rev-vdW-DF2 predicts that CH3CH2OH(a) → CH3CH2O(a) + H(a) on the Ir(111) surface with a preadsorbed chlorine density of 7.8 atoms/nm² (lateral cell area: 1.03 nm²) (remark: not checked against measurements; the layer rearranges into a higher form than its reference, and a lower one may exist; the search may have missed a lower arrangement of the layer) has a ΔE_rxn (species adsorbed separately) of 0.96 eV.